Computed values

With r2SCAN+rVV10, we obtain for K2BaCdP2 (space group Pmc21, no. 26) an electron density of states mass of 0.19 m_e, an effective density of conduction states at 300 K of 2.1e+18 per cm³, a distance to the next conduction band of 1.08 eV, a hole mass of 1.2 m_e, a hole density of states mass of 1.8 m_e and an effective density of valence states at 300 K of 5.9e+19 per cm³.

With DFT-r2SCAN, we obtain for Rb3NaCr2O8 (space group P-3m1, no. 164) an electron density of states mass of 12 m_e, an effective density of conduction states at 300 K of 9.8e+20 per cm³, a distance to the next conduction band of 0.01 eV, a hole mass of 7.8 m_e, a hole density of states mass of 20 m_e and an effective density of valence states at 300 K of 2.3e+21 per cm³.

With r2SCAN+rVV10, we obtain for NaAg2TcF8 (space group P2/m) an electron density of states mass of 5.9 m_e, an effective density of conduction states at 300 K of 3.6e+20 per cm³, a distance to the next conduction band of its spin of 1.87 eV, a hole mass of 1.4 m_e, a hole density of states mass of 3.2 m_e and an effective density of valence states at 300 K of 1.4e+20 per cm³.

With DFT-r2SCAN, we obtain for K2PbBe2F8 (space group R-3m, no. 166) an electron density of states mass of 3.0 m_e, an effective density of conduction states at 300 K of 1.3e+20 per cm³, a distance to the next conduction band of 0.88 eV, a hole mass of 5.3 m_e, a hole density of states mass of 15 m_e and an effective density of valence states at 300 K of 1.5e+21 per cm³.

With r2SCAN+U, we obtain for VP2O7 (space group Fdd2, no. 43) an electron density of states mass of 13 m_e, an effective density of conduction states at 300 K of 1.1e+21 per cm³, a distance to the next conduction band of its spin of 0.10 eV, a hole density of states mass of 24 m_e, an effective density of valence states at 300 K of 3e+21 per cm³ and a distance to the next valence band of its spin of 1.83 eV.

With r2SCAN+rVV10, we obtain for C22H22Ag2N8O6S2 (space group P-1, no. 2) an electron density of states mass of 8.3 m_e, an effective density of conduction states at 300 K of 6e+20 per cm³, a distance to the next conduction band of 0.80 eV, a hole mass of 14 m_e, a hole density of states mass of 12 m_e and an effective density of valence states at 300 K of 1.1e+21 per cm³.

With DFT-r2SCAN, we obtain for YCrPaO6 (space group P312, no. 149) an electron density of states mass of 2.8 m_e, an effective density of conduction states at 300 K of 1.2e+20 per cm³, a distance to the next conduction band of its spin of 1.47 eV, a hole mass of 8.8 m_e, a hole density of states mass of 16 m_e and an effective density of valence states at 300 K of 1.6e+21 per cm³.

With r2SCAN+U+rVV10, we obtain for KBiNiBr6 (space group P312, no. 149) an electron density of states mass of 9.6 m_e, an effective density of conduction states at 300 K of 7.4e+20 per cm³, a distance to the next conduction band of its spin of 0.00 eV, a hole mass of 7.6 m_e, a hole density of states mass of 12 m_e and an effective density of valence states at 300 K of 1e+21 per cm³.

With r2SCAN+rVV10, we obtain for CsNa2BSeS2 (space group Pmmn, no. 59) an electron density of states mass of 3.0 m_e, an effective density of conduction states at 300 K of 1.3e+20 per cm³, a distance to the next conduction band of 0.00 eV, a hole mass of 1.4 m_e, a hole density of states mass of 2.8 m_e and an effective density of valence states at 300 K of 1.2e+20 per cm³.

With r2SCAN+rVV10, we obtain for CsHgAl2Cl8 (space group R-3) an electron density of states mass of 1.4 m_e, an effective density of conduction states at 300 K of 4.4e+19 per cm³, a distance to the next conduction band of its spin of 3.87 eV, a distance to the conduction bottom of the other spin of 3.79 eV, a hole mass of 15 m_e and a hole density of states mass of 13 m_e.

With r2SCAN+U, we obtain for Na2Ni5O10 (space group P-1) an electron density of states mass of 8.3 m_e, an effective density of conduction states at 300 K of 6e+20 per cm³, a distance to the next conduction band of its spin of 0.00 eV, a hole mass of 15 m_e, a hole density of states mass of 14 m_e and an effective density of valence states at 300 K of 1.3e+21 per cm³.

With r2SCAN+rVV10, we obtain for Cs2TlInCl6 (space group Fm-3m, no. 225) an electron density of states mass of 0.97 m_e, an effective density of conduction states at 300 K of 2.4e+19 per cm³, a distance to the next conduction band of 2.69 eV, a hole mass of 0.72 m_e, a hole density of states mass of 2.4 m_e and an effective density of valence states at 300 K of 9.2e+19 per cm³.